Simulation summary

[HSE06 on r²SCAN+rVV10 geometries] co-substituted layered hexagonal AlN (no buckling allowed) with Si at a cation fraction of 4.17% and C at an anion fraction of 4.17%, zero external stress, random alloy modelled by one Al46Si2C2N46 SQS (remark: not checked against measurements): energy difference from the wurtzite phase, E − E_wurtzite = 243.1 meV per formula unit